LiBO₂ (lithium metaborate) in #33 by PBEsol, harmonic => lowest non-acoustic phonon frequency at Γ using the PBEsol functional (negative values denote imaginary modes) 243 1/cm, highest Γ-point phonon frequency without LO-TO splitting (PBEsol) 1108 1/cm, lowest phonon frequency at cell-doubling q-points (PBEsol, negative if imaginary) 154 1/cm, largest imaginary phonon frequency from PBEsol (shown as negative, 0 if none) 0 1/cm, ω_max (PBEsol phonons) 1201 1/cm, average phonon wavenumber in GGA-PBEsol 604 1/cm
Ni8Bi8SI in P4 by PBE => ρ 9.07 g cm⁻³, energy relative to competing phases 2 meV atom⁻¹, E_coh 3.63 eV per atom, DOS at E_F 0.56 per eV per atom